DFT results

Task: estimate the DFT-r2SCAN result for the (100) surface of RhCuSe4 in P2/m (9.6 Å film).
Answer: mean distance to the nearest neighbour 2.417 Å, distance between the film's outermost nuclei 7.783 Å and shortest distance between two atoms 2.381 Å

Task: estimate the DFT-HSE06 result for the LaNiSiN(100) surface in No. 129 (7.6 Å slab).
Answer: work function 2.8 eV

Q: What does DFT-r2SCAN give for the Au4Si(001) surface in No. 20 (3.9 Å slab)?
A: The work function is 4.8 eV.

Task: estimate the DFT-PBEsol result for the (11-20) surface of CoNi3Cu3 in R3m (4.9 Å film).
Answer: calculated band gap 0.0 eV

Task: estimate the DFT-r2SCAN result for a substitutional sulfur impurity at the oxygen site (S(O)) (site 2 of 4) in InCuGa2O4 in No. 2 (on 1 of 16 sublattice sites).
Answer: substitution energy 2.3 eV

Q: What does r2SCAN+SOC give for TiTa4W5 in No. 123?
A: The density of states within about 0.2 eV of the Fermi level is 0.924 states/eV per atom.

Q: What does DFT-r2SCAN give for a neutral Ti vacancy (next to 12 Ti) in Ti3Cu in P4/mmm (32-atom cell, Cu-rich)?
A: The defect formation energy is 3.2 eV.

Q: What does DFT-HSE06 give for the Pd7GaAs2(100) surface in No. 139 (7.9 Å slab)?
A: The work function is 4.6 eV.

Q: What does HISS give for MgCoZn11 in No. 2?
A: The density of states within about 0.4 eV of the Fermi level is 0.247 states/eV per atom.

Q: What does DFT-HSE06 give for a (101) film of Rh5Zn (about 10 Å thick ({331} on the underlying cubic axes))?
A: The calculated band gap is 0.0 eV.

Q: What does DFT-r2SCAN give for the MnNiCu2(100) surface in No. 119 (3.6 Å slab)?
A: The density of states within about 0.2 eV of the Fermi level is 0.474 states/eV per atom and the largest spin moment on one atom is 4.251 μB.

Task: estimate the r2SCAN+SOC result for the YAgS2(001) surface in No. 113 (4.1 Å slab).
Answer: ionization potential 6.2 eV

Q: What does r2SCAN+SOC give for a neutral tantalum-on-tungsten antisite (Ta(W)) (site 1 of 2) in TaNb3W2C3 in No. 156 (36-atom cell, μi = μi(pure element))?
A: The defect formation energy is -1.0 eV.

Task: estimate the DFT-r2SCAN result for the TiPt2Cu(100) surface in No. 139 (3.9 Å slab).
Answer: density of states within about 0.2 eV of the Fermi level 0.843 states/eV per atom

Q: What does DFT-r2SCAN give for O substituting for N in MnCN2 in R-3m (1 in 16) (remark: doubtful)?
A: The net spin moment of the cell is 0.015 μB and the largest spin moment on one atom is 4.308 μB.

Q: What does DFT-HSE06 give for a neutral S vacancy in PbCd2STe2 in P3m1 (24-atom cell, from the pure elements) (remark: doubtful: it includes the strain energy of another functional's geometry)?
A: The defect formation energy is 2.0 eV.

Q: What does DFT-PBEsol give for the Ge6SiC(010) surface in No. 8 (5.6 Å slab)?
A: The surface energy is 0.9 J/m².

Q: What does PET-OMat-S (machine-learned potential) give for the (110) surface of Hf4ZrC5 in I4/m (5.2 Å film)?
A: The surface energy is 2.7 J/m².

Task: estimate the optB88-vdW result for a substitutional germanium impurity at the arsenic site (Ge(As)) (4-fold site) in CaPdAs2 in No. 11 (on 1 of 16 sublattice sites).
Answer: density of states within about 0.4 eV of the Fermi level 0.356 states/eV per atom

Task: estimate the DFT-r2SCAN result for Li3PTe4 in No. 31 (remark: doubtful).
Answer: static permittivity 8

Task: estimate the DFT-r2SCAN result for CsCaHCl2 in No. 123.
Answer: bulk modulus 27 GPa

Task: estimate the MACE-MPA-0 (machine-learned potential) result for a substitutional mercury impurity at the gallium site (Hg(Ga)) (site 2 of 5) in Rh3Ga5 in No. 2 (on 1 of 20 sublattice sites).
Answer: substitution energy 1.8 eV

Q: What does r2SCAN+D3(BJ)-ATM give for Ag4CuIn3 in P3m1?
A: The density of states within about 0.4 eV of the Fermi level is 0.279 states/eV per atom.

Q: What does DFT-r2SCAN give for the (110) surface of TiMn2Al in Fm-3m (10.4 Å film) (remark: doubtful)?
A: The surface energy is 1.8 J/m².